Computed values

Crystal, Symmetry, measured, Functional, ρ [g/cm³], Energy relative to the most stable decomposition products [meV per atom], E_coh per atom [eV/atom]
wurtzite AlAs, #186, "AlAs (F-43m): density = 3.729 g/cm³ (300 K), cohesive energy = 3.78 eV per atom", r²SCAN+rVV10, 3.72, 6, 4.00